DFT results

orthorhombic CaAlO(BO3) [Ccc2, no. 37], H_i center, Δμ at the growth limit of lowest defect ΔHf by r²SCAN with HSE06 band edges → formation energy with Fermi level in mid gap 1.32 eV
tetragonal Zr3GeO8 [I-42m, no. 121], V_O center, most favourable growth environment for this defect, position 8i, (x, y, z) = (0.21, 0.21, 0.41) by r²SCAN with HSE06 band edges (remark: further charges may be stable) → formation energy with Fermi level in mid gap 1.41 eV
monoclinic KZr(HPO4)(PO4) [P2/c, no. 13], Cl_O center, Wyckoff position 4g (0.25, 0.29, 0.21), chemical potential limit giving the lowest defect formation energy by r²SCAN with HSE06 band edges → formation energy with Fermi level in mid gap 1.37 eV
tetragonal gold chloride (AuCl) [I41/amd, no. 141], S_Cl center, chemical potentials set by the host's decomposition products by r²SCAN+rVV10 with HSE06 band edges → formation energy with Fermi level in mid gap 0.76 eV
stannite CuZn2GaSe4 [I-42m], interstitial H, in the growth that favours it most by r²SCAN with HSE06 band edges → formation energy with Fermi level in mid gap 1.85 eV
Sr3B2S6 [C2/c], Si on B's site, in the growth that favours it most by r²SCAN with HSE06 band edges → formation energy with Fermi level in mid gap 1.74 eV
La3InO6 [Cmc21], Pr on La's site, site 4a at 0 0.1 0, in the growth that favours it most by r²SCAN with HSE06 band edges (remark: further charges may be stable) → formation energy with Fermi level in mid gap -0.03 eV
trigonal barium zinc niobium oxide (Ba3ZnNb2O9) [P-3m1, no. 164], Al_Zn center, Δμ at the growth limit of lowest defect ΔHf by r²SCAN with HSE06 band edges (remark: further charges may be stable) → formation energy with Fermi level in mid gap -1.28 eV
tetragonal ordered CuIn0.5Al0.5Se2 [I-42m, no. 121], Co_Cu center, Δμ at the growth limit of lowest defect ΔHf by r²SCAN with HSE06 band edges (remark: further charges may be stable) → formation energy with Fermi level in mid gap 0.09 eV
cubic Na3SbO3 [I-43m, no. 217], N_O center, Δμ at the growth limit of lowest defect ΔHf by r²SCAN with HSE06 band edges (remark: further charges may be stable) → formation energy with Fermi level in mid gap 2.57 eV
monoclinic Ag2HgSiTe3Se [Cm, no. 8], V_Se center, Δμ at the growth limit of lowest defect ΔHf by r²SCAN+rVV10 with HSE06 band edges (remark: further charges may be stable) → formation energy with Fermi level in mid gap 0.82 eV